With LDA, we obtain for Zn$_2$CoMn in I4/mmm, no. 139 (at 9 GPa) a net magnetic moment of 0.97 μB/atom.

Calculations on PuSi$_3$ in Pm-3m, no. 221 with PBEsol (remark: not the ground state) yield a net magnetic moment of 1.08 μB/atom.

With r2SCANh, we obtain for monoclinic Pb₂HgSTeSe in Cm, no. 8 a calculated smallest direct gap of 1.363 eV.

Calculations on CrTiP$_8$ in C2, no. 5 with PBEsol yield a density of states within about 0.2 eV of the Fermi level of 0.438 states/eV per atom, a spin polarisation near the Fermi level of -9.11 % and a largest spin moment on one atom of 0.302 μB.

Calculations on Mg2AlBiO6 in R3 (+1.6% biaxial strain in the (0001) plane, other dimensions held) with PBEsol yield a mean electron effective mass of 0.36 m_e.

With SOGGA, we obtain for BeCd$_3$S$_3$Se in P4/mmm, no. 123 (remark: doubtful: it includes the strain energy of another functional's geometry) a formation energy of -0.34 eV/atom.

With MACE-MPA-0 (machine-learned potential), we obtain for Nb$_6$TiGe in Amm2, no. 38 a shear modulus (Hill average) of 39.66 GPa, a Young's modulus (Hill average) of 110.4 GPa, a Poisson's ratio (Hill average) of 0.392, a longitudinal speed of sound in a polycrystal of 5.275 km/s, a transverse speed of sound in a polycrystal of 2.223 km/s and an elastic Debye temperature of 288.1 K.

Calculations on Sc5Ir4Pd in P4/mmm with r2SCAN yield a density of states within about 0.2 eV of the Fermi level of 0.290 states/eV per atom.

Calculations on Ga$_7$As$_4$Sb$_3$ in R3, no. 146 with HSE06 yield a formation energy of -0.36 eV/atom.

Calculations on MgPbSnS3 in P3m1 with MACE-MPA-0 (machine-learned potential) yield an elastic constant C44 of 36.71 GPa, a Poisson's ratio (Hill average) of 0.306, a longitudinal speed of sound in a polycrystal of 4.104 km/s, a transverse speed of sound in a polycrystal of 2.170 km/s and an elastic Debye temperature of 252.6 K.

With PBEsol, we obtain for NaAlCr2O8 in C2/m a formation energy of -2.13 eV/atom.

With r2SCAN, we obtain for InAl$_3$As$_3$Bi in Amm2, no. 38 a mean electron effective mass of 0.08 m_e.